Calculated properties

When tetragonal KFr₂H₃ (I4/mmm) is calculated with PBEsol, the static dielectric constant is 16.7. We ran PBEsol on orthorhombic ZnPb₂SSe₂ (Imm2) (remark: doubtful) and found that its static dielectric constant is 30.2. When monoclinic MgCa₃PAsI₂ (Pm) is calculated with r2SCAN, the static dielectric constant is 11.2. When InGaAl3N5 (Imm2) is calculated with PBEsol, the static dielectric constant is 10.0. We ran r2SCAN on monoclinic CdSbS₂Br (C2/m) and found that its static dielectric constant is 34.6. When orthorhombic La₄SeS₃F₄ (Fmm2) is calculated with PBEsol, the static dielectric constant is 18.7. When monoclinic YTeF (C2/m) is calculated with r²SCAN+D3(BJ)-ATM (remark: doubtful), the static dielectric constant is 21.8. We ran r2SCAN on monoclinic AlKS₂ (C2/c) and found that its static dielectric constant is 7.5. When tetragonal YOF (P4/nmm) is calculated with r²SCAN+D3(BJ), the static dielectric constant is 13.1. When tetragonal AlGa₂InP₄ (P-42m) (-0.5% biaxial strain in the (001) plane) is calculated with PBEsol, the static dielectric constant is 12.5. When cubic IrNaK₂H₆ (Fm-3m) (+0.8% biaxial strain in the (110) plane) is calculated with PBEsol, the static dielectric constant is 9.1. When Na2MgSiTe4 (I-4) is calculated with PBEsol, the static dielectric constant is 13.6. We ran r2SCAN on tetragonal Pt₂Rb₃KH₄ (P-4m2) (-2.4% uniaxial strain along [100]) and found that its static dielectric constant is 6.4. When CsK2BiF6 (R3) (at 6 GPa) is calculated with PBEsol, the static dielectric constant is 5.9. When AgMgRhH6 (F-43m) (on the lattice of NaMgRhH6) is calculated with r2SCAN, the static dielectric constant is 21.2. When LiNbOsPb (F-43m) (on the lattice of LiNbOsSn) is calculated with LDA, the static dielectric constant is 45.7. We ran PBEsol on cubic GaRbCs₂F₆ (Fm-3m) and found that its static dielectric constant is 9.7. We ran r2SCAN on monoclinic LiClF₂ (C2/m) and found that its static dielectric constant is 26.0. We ran PBEsol on tetragonal CuNa₂KO₂ (I4/mmm) and found that its static dielectric constant is 10.0. When triclinic Ga₂Sb₂TeS₃Se₂ (P1) is calculated with PBEsol, the static dielectric constant is 17.6. When monoclinic WSrRa₂O₆ (C2/m) is calculated with r2SCAN, the static dielectric constant is 26.9. When monoclinic VScO₄ (P2/c) (at 3 GPa) is calculated with PBEsol, the static dielectric constant is 29.3. We ran r2SCAN on GaAlP2 (C2/m) (at 2 GPa) (remark: doubtful) and found that its static dielectric constant is 11.3. When double perovskite ScBa₂SbO₆ is calculated with r2SCAN, the static dielectric constant is 20.1. Experiment gives ScBa2SbO6 (tetragonal) a static permittivity of 24.3 (at 1 MHz).